First-principles data

At the DFT (PBEsol) level, a cubic Ba2GaSn6(110) slab (Fm-3m) (t_film = 7.2 Å) shows a surface energy of 0.45 J/m².